First-principles data

monoclinic CaTiSiO5 (C2/c) | DFT-r2SCAN | total magnetic moment per atom 0.00 μ_B/atom
trigonal Ni2Os(CN)6 (P-31m) | DFT-r2SCAN | E_form 0.22 eV per atom
monoclinic FeThI4Cl2 (C2/m) | r2SCAN+U | density 4.16 g/cm3 | signed distance to the hull of all other phases (positive above) 70 meV atom⁻¹
rhombohedral Ba3Tm4O9 (R3) | DFT-HSE06 (remark: 4f levels left out) | calculated smallest direct gap 5.17 eV
Ba3Co2O6 (I4/mmm) | r2SCAN+U | volume per atom 15.6 Å³/atom
trigonal Ba2MgF6 (P-3m1) | DFT-r2SCAN | total magnetic moment per atom 0.00 μ_B/atom
TiTc3Ir3B3 (P63mc) | DFT-r2SCAN | density 13.26 g/cm3 | cohesive energy 6.79 eV per atom | electronic density of states at the Fermi level N(EF) 0.374 per eV per atom
tetragonal MgP2O6 (I-42m) | DFT-r2SCAN | density 1.72 g/cm3 | signed distance to the hull of all other phases (positive above) 60 meV atom⁻¹ | cohesive energy 5.37 eV per atom [experiment: MgP2O6 (amorphous): density = 2.43 g/cm³ (melt-quenched glass)]
monoclinic La6N2TeI2 (C2/m) | r2SCAN+rVV10 | volume per atom 28.2 Å³/atom
Rb3Mn2As2Cl (I4mm) | r2SCAN+rVV10 | highest magnetic moment on any atom 4.10 Bohr magnetons | magnetization 0.00 T | energy of the lowest non-ferromagnetic order relative to the ferromagnetic state -332.2 meV per magnetic atom
Na5Li2Mn3Se10 (C2/m) | DFT-r2SCAN | density 4.26 g/cm3 | signed distance to the hull of all other phases (positive above) 61 meV atom⁻¹ | cohesive energy 3.14 eV per atom | electronic density of states at the Fermi level N(EF) 0.21 per eV per atom
orthorhombic Sc3Ni2Si3 (Cmcm) | DFT-r2SCAN | density 4.47 g/cm3 | signed distance to the hull of all other phases (positive above) -3 meV atom⁻¹ | cohesive energy 5.33 eV per atom | electronic density of states at the Fermi level N(EF) 0.31 per eV per atom
TiP-type HfP | DFT-r2SCAN | elastic shear modulus 90.4 GPa | elastic modulus (E) 226 GPa
monoclinic AgFeCrF7 (Cc) | r2SCAN+rVV10 | density 4.66 g/cm3 | signed distance to the hull of all other phases (positive above) 12 meV atom⁻¹ | cohesive energy 4.35 eV per atom
trigonal Lu2Hf2S3 (P-3m1), spin polarisation off | DFT-PBE | volume per atom 19.6 Å³/atom
tetragonal K2BiTaO6 (P4/mbm) | DFT-r2SCAN | volume per atom 13.4 Å³/atom
TlFeCl4 (Cm) | r2SCAN+U+rVV10 | total magnetic moment per atom 0.00 μ_B/atom
Ni2CuBe3 (P6/mmm) | DFT-r2SCAN | total magnetic moment per atom 0.00 μ_B/atom
orthorhombic CaRhAs (Pnma) | DFT-r2SCAN | volume per atom 18.7 Å³/atom
monoclinic Ba(OH)2·H2O (Pm) | PET-MAD, harmonic (on a structure that the potential relaxed and DFT didn't) | frequency of the softest zone-centre optic mode with a machine-learning interatomic potential (negative when imaginary) 111 1/cm | MLIP highest zone-center phonon frequency without the non-analytical correction 3828 1/cm | lowest vibrational wavenumber among modes that double the unit cell (machine-learned force field, negative when imaginary) 33 1/cm | most negative phonon frequency (MLIP, 0 if no imaginary modes) 0 1/cm | highest phonon wavenumber calculated with a machine-learning force field 3829 1/cm | first moment of the normalised phonon DOS from a machine-learned potential 948 1/cm
monoclinic Lu2HgSe4 (P2/m) | r2SCAN+rVV10 | E_form -1.48 eV per atom
cubic Cr5VS8 (F-43m), transition: Curie | r2SCAN linear response, mean field | Curie temperature TC in the mean-field approximation (linear-response method) 759 K
trigonal ordered BaSb0.5As0.5 (P31m) | DFT-r2SCAN | density 4.91 g/cm3 | signed distance to the hull of all other phases (positive above) 10 meV atom⁻¹ | cohesive energy 3.63 eV per atom
trigonal Eu2AlH6Cl (P-3m1) | r2SCAN+U, with Eu²⁺ and U = 5 eV | lowest-lying empty 4f level position calculated with r2SCAN + Hubbard U 9.3 eV | highest filled 4f level in r2SCAN+U -1.1 eV
orthorhombic BaNi2GaGe (Pnma) | DFT-HSE06 | calculated Eg 0.00 eV
tetragonal BiThUN2 (P4/nmm) | DFT-r2SCAN | volume per atom 21.5 Å³/atom
monoclinic ordered Rb0.5K0.5NbO3 (Cm) | r2SCANh | E_form -2.74 eV per atom
orthorhombic LaCu5As3 (Cmcm) | DFT-r2SCAN | E_form -0.42 eV per atom
K5NiOTe2 (P21) | DFT-r2SCAN | total magnetic moment per atom 0.00 μ_B/atom
rhombohedral Rh3Pt6B (R3m) | DFT-r2SCAN | total magnetic moment per atom 0.00 μ_B/atom
RuICl7 (C2) | r2SCAN+rVV10 (remark: the magnetic order is undecided) | total magnetic moment per atom 0.00 μ_B/atom
cubic Ba2NiPoO6 (Fm-3m) | r2SCAN+U | highest magnetic moment on any atom 1.65 Bohr magnetons | magnetization 0.00 T | energy of the lowest non-ferromagnetic order relative to the ferromagnetic state -78.4 meV per magnetic atom